Gd$_2$Mn$_2$O$_7$ [P2$_1$]
functional: r2SCAN
remark: the magnetic order is undecided
magnetic moment per atom: 0.59 μB/atom

Al$_7$O$_9$N [C2/m]
functional: r2SCAN
incompressibility: 204 GPa

LaZrO$_3$ [Pnma]
functional: r2SCAN
V/N: 14.1 Å^3/atom

Zn16(O2)2(OH)15F13 [P1]
functional: HSE06
calculated band-gap energy: 4.26 eV

Tl$_2$WO$_6$ [Aea2]
functional: r2SCAN
magnetic moment per atom: 0.00 μB/atom

Cu$_{14}$Al$_{14}$TeS$_{27}$ [Pm], no spin
functional: r2SCAN
density ρ: 3.60 g/cc
E$_{coh}$ per atom: 4.26 eV/atom

LiBiO$_2$(OH)$_2$ [Pm]
functional: r²SCAN+D4
E$_f$: -1.19 eV/atom

BiAl2O3F3 [P63cm]
functional: r²SCAN+D4
energy relative to the most stable decomposition products: 5 meV per atom